DFT results

Ag4WO4 [I4/mmm], (110) surface, 9.9 Å film by HSE06@PBE → ionization potential 5.10 eV